Simulation summary

HISS+SOC predicts that ScHfRuCo (space group F-43m) has an average volume per atom of 15.8 Å³/atom. PBEsol+DMFT gives Al3Co2Ir (space group P4/mmm) a calculated bandgap of 0.00 eV. PET-OMat-S (machine-learned potential) predicts that CuSbTe (space group Pmn21) (remark: without LO-TO splitting) has an ω_max(Γ) of 177 cm-1. HSE06 predicts that Zn3HgSSe2Te (space group Pmm2) has a CBM effective mass of 0.11 m_e.